Simulation summary

Task: estimate the DFT (r2SCAN) result for the Ga₆Mn₅ (110) surface [C2/m].
Answer: E_vac − EF 4.24 eV

Q: What does DFT (r2SCAN) give for the Cu₄Th₃P₄O₂ (105) surface [I4/mmm]?
A: The E_vac − EF is 2.94 eV.

Q: What does DFT (r2SCAN) give for the (110) surface of ScFe2BC [Cmcm]?
A: The E_vac − EF is 3.15 eV.

Task: estimate the DFT (r2SCAN) result for the AlAuV₆ (211) surface [Pm3̄].
Answer: E_vac − EF 4.01 eV

Task: estimate the DFT (r2SCAN) result for the RuTa₅ (112̄) surface [C2/m].
Answer: E_vac − EF 4.65 eV

Task: estimate the DFT (r2SCAN) result for the Rh₆NbMg₅ (101̄3) surface [P3̄m1].
Answer: E_vac − EF 3.63 eV

Task: estimate the DFT (r2SCAN) result for the Zn₃RuCa₂ (011̄2) surface [R3̄m].
Answer: E_vac − EF 3.02 eV

Q: What does DFT (r2SCAN) give for the L10 GaTi (100) surface [P4/mmm]?
A: The E_vac − EF is 4.49 eV.

Q: What does DFT (r2SCAN) give for the (10-12) surface of C40 NbSi2 [P6222]?
A: The E_vac − EF is 4.75 eV.
In experiments on NbSi2 (P6222), the work function is 4.19 eV (298 K).

Q: What does r2SCAN+rVV10 give for the CuSbSe (201) surface [Pnma]?
A: The E_vac − EF is 4.57 eV.

Task: estimate the r2SCAN+rVV10 result for the Hf₂Te₃ (0001) surface [R3̄].
Answer: E_vac − EF 3.51 eV

Task: estimate the DFT (r2SCAN) result for the BiPtTi₆ (321) surface [Pm3̄].
Answer: E_vac − EF 3.64 eV

Q: What does DFT (r2SCAN) give for the (112) surface of BaAg5In [I-4m2]?
A: The E_vac − EF is 3.23 eV.

Q: What does DFT (r2SCAN) give for the Al₂Pd₅Si (041) surface [Pbam]?
A: The E_vac − EF is 4.91 eV.

Task: estimate the DFT (r2SCAN) result for the Al₉Co₂ (111) surface [P2₁/c] (spin polarisation off).
Answer: E_vac − EF 4.09 eV

Task: estimate the DFT-PBEsol result for the D019 Ir₃W (101̄3) surface.
Answer: E_vac − EF 5.00 eV